{"compound": "gas-phase oxidative addition WCp2 + GeH4 → WH(GeH3)Cp2", "method": "ωB97X-D3(BJ)", "Hirshfeld partial charge on the W atom of the first reactant [e]": 0.20, "internuclear distance of the reacting Ge–H bond in the second reactant [angstrom]": 1.53, "Mayer's bond order for the reacting germanium-hydrogen bond in the second-listed reactant": 0.96, "Hirshfeld (stockholder) charge of germanium in the second reactant [e]": 0.24}
{"compound": "amorphous mixed oxide of indium, gallium and zinc in the atomic proportions 2:3:1", "system": "O atom (bonded to 1 In and 2 Zn; 3.14 Å from the defect) at an O vacancy (charge +2; the missing O was bonded to 2 In and 1 Ga; nearest metals In at 2.1 Å, In at 2.4 Å, Ga at 2.8 Å, Ga at 3.1 Å and Zn at 3.3 Å)", "method": "r2SCAN meta-GGA", "remark": "such values missed their lab check; a learned potential made the glass; includes a lasting rearrangement of the glass; the sign means little, as η is near 1", "¹⁷O quadrupolar coupling constant C_Q [MHz]": -5.22, "η (EFG)": 0.91}
{"compound": "low-cristobalite SiO2(101) carrying 4.9 single (Q³) SiOH groups per 100 Å²", "system": "reaction O-SnMe3* + NH3 → O-SnMe2(NH2)* + CH4 (co-reactant's ligand exchange; following O-H* + SnMe4 → O-SnMe3* + CH4; the grafted Sn is bonded to one O of the surface), 1.63 nm² cell", "method": "transition-state theory on RPBE//r2SCAN+rVV10", "remark": "r2SCAN+rVV10 missed its lab check on barriers; a higher saddle may lie on the way", "log10 of the gas-surface reaction rate per available site (s⁻¹) at a reactant partial pressure of 1 Torr and 100 °C": -19.4, "log10 of the gas-surface reaction rate per available site (s⁻¹) at a reactant partial pressure of 1 Torr and 200 °C": -15.0, "log10 of the gas-surface reaction rate per available site (s⁻¹) at a reactant partial pressure of 1 Torr and 300 °C": -12.0, "log10 of the gas-surface reaction rate per available site (s⁻¹) at a reactant partial pressure of 1 Torr and 400 °C": -10.0, "log_10 k(100 °C) for barrier crossing by the adsorbed reactant (k in s⁻¹)": -12.8, "log_10 k(200 °C) for barrier crossing by the adsorbed reactant (k in s⁻¹)": -7.7}
{"compound": "C on Si's site near the interface of SiO2 on 4H-SiC(11-20)", "system": "0.9 Å into the 4H-SiC from interface 1, at a site bonded to 3 C + 1 O", "method": "HSE06 hybrid DFT", "remark": "one site in one model; this method missed its lab check", "C-13 A_iso for the atom with the most unpaired spin in the -1 charge state [MHz]": 108.9}
{"compound": "one adsorbed Re atom on an Co(0001) substrate", "system": "unreacted with the surface", "method": "RPBE", "remark": "the same calculation in r2SCAN+rVV10 missed its lab check", "atomic binding energy to the surface, referenced to the atom in vacuum (positive if bound) [eV]": 3.84}
{"compound": "aqueous HF + H3O⁺ + HfF3-OHf(OH)3 (HfO2 cluster model), intermediate of Hf-O bond cleavage", "system": "3 further explicit waters, etchant at 1 mol/L, its parts already together, a path on which the metal first binds the new group; at this point: with the bond whole and a new group other than water on the metal", "method": "B3LYP-D4/C-PCM", "Hf–O distance to the leaving group [angstrom]": 2.177}
{"compound": "Al2O3/GaN(0001) interface", "system": "N atom (bonded to 3 Ga at 1.84 to 1.85 Å; 2.2 Å from the defect's centre; 6.3 Å into the GaN from the interface at the N face (000-1) of GaN) at a Ga vacancy (charge -2; spin moment 1 μB; 4.2 Å into the GaN from the interface at the N face (000-1) of GaN) in a stack", "method": "r2SCAN ΔSCF on HSE06 geometries", "remark": "atoms' shifts narrowly missed their lab check; one small model of the interface; the glass has partly ordered; the mean of any spin-split line", "shift in the nitrogen 1s core-electron binding energy from its mean inside the pristine GaN [eV]": -2.07}
{"compound": "4-plane A3 (hcp) Ru(0001) film between two Os2Al3-type Ru2Al3(110) contacts", "system": "listed from the bottom up, matched at 3:15:3 surface cells, strained by up to 2.3%, each crystal's close-packed rows turned from the last one's by 25° then 25°", "method": "r2SCAN meta-GGA", "remark": "this method missed its lab check; an idealized interface", "work of adhesion (between the lower Ru2Al3 and the Ru) [J/m²]": 4.01}
{"compound": "amorphous InGaZnO4 with 6.9 OH groups/nm²", "system": "surface Ga atom (bonded to 3 O, and to N of the adsorbate; 1.1 Å below the adsorbate-free surface's top heavy atom) beside the adsorbed product of the step O-Hf(NEtMe)3* + H2O → O-Hf(NEtMe)2(OH)* + HNEtMe (earlier: Hf(NEtMe)4 binds at O-H and loses NEtMe as HNEtMe), coverage 0.86 per nm²", "method": "r2SCAN ΔSCF on r2SCAN+rVV10 geometries", "remark": "its lab check passed, but had no case like this; one small patch, and a learned potential made the glass; the surface is metastable, as it has a lower form; the product may have lower forms", "Ga 2p3/2 binding energy shift relative to the substrate peak [eV]": 0.19, "Ga 2p3/2 initial-state shift vs. the substrate line [eV]": 0.03, "core-hole screening contribution to the Ga 2p3/2 BE shift relative to the substrate signal [eV]": 0.16}
{"compound": "amorphous HfO2 with 6.7 F atoms/nm²", "system": "band of the Hf-F stretch of F bonded to two Hf (3 modes per cell), 1.2 nm² cell", "method": "r2SCAN+rVV10", "remark": "such values missed their lab check in r2SCAN+rVV10; one small patch, and a learned potential made the glass; less sure, as it couples to atoms that were held", "minimum harmonic wavenumber among the band's modes [cm^-1]": 445, "ν̃_harm of the band's highest-wavenumber component [cm^-1]": 499}
{"compound": "amorphous mixed oxide of indium, gallium and zinc in the atomic proportions 1:2:1", "system": "Ga atom (bonded to 4 O; 3.74 Å from the defect) at an O vacancy holding two H (charge 0; as two H on metals; the missing O was bonded to 1 In, 1 Ga and 1 Zn; nearest metals Zn at 1.8 Å, Ga at 2.1 Å, In at 2.6 Å, Ga at 3.1 Å and Ga at 3.2 Å)", "method": "r2SCAN meta-GGA", "remark": "such values missed their lab check; a learned potential made the glass", "C_Q (e²qQ/h) of ⁷¹Ga [MHz]": 17.6, "η (EFG)": 0.50}
{"compound": "adsorbate-free Ru(0001)", "system": "loss peak (mostly the antisymmetric deformation of CH3 bonded to Ru and Si) in the infrared difference spectrum (after less before, reacting groups only, field normal to the surface, 20 cm-1 line width) of the step Cl* + SiMe3* → SiMe3Cl (earlier: SiMe3Cl dissociates at its bond to Cl), 1.0 nm² cell", "method": "r2SCAN+rVV10", "remark": "not checked against measurements; the product may have lower forms", "IIR lost per cell (one line of equal height) [km/mol]": 1.6}
{"compound": "4H-SiC", "space_group": "P63mc", "system": "Mo on Si's site, 4H polytype, charge +1, spin 1/2, on the quasi-cubic site of Si, about Cs symmetry, nucleus: C with 3 Si at 1.88 to 1.92 Å and 1 Mo at 1.97 Å, 1.97 Å from the atom with the most spin", "method": "r2SCAN on HSE06 geometries", "atomic spin population (Voronoi partitioning) [electrons]": 0.010}
{"compound": "bare Ti(0001) substrate", "system": "ordered monolayer of the carboxylic acid C5H10O2 (R-COOH → RCOO* + ½ H2, R = butyl), 3.85 molecules per nm², 2 per cell", "method": "optB88-vdW on rev-vdW-DF2 geometries", "remark": "not checked against measurements; r2SCAN+rVV10's magnetism here may be an artefact; a carboxylate has bent over, and binds through its carbon too; without spin, though the layer may be magnetic", "average reaction energy per adsorbate (uncoated surface and gas as reference, negative = favourable) [eV]": -5.41}
{"compound": "elementary step Al(N(CH3)2)Cl2* → N(CH3)2* + AlCl2* on NiAl(100) with Al termination", "method": "optB88-vdW//rev-vdW-DF2", "remark": "this method puts whole depositions too far uphill", "energy of reaction with all species adsorbed separately [eV]": 0.33}
{"compound": "zinc-blende GaAs", "space_group": "F-43m", "system": "N on As's site next to interstitial H, charge 0, C3v symmetry", "method": "PBEsol at r2SCAN's lattice", "d(H–N) at the defect (64-atom host supercell, 1 k-point) [angstrom]": 1.057}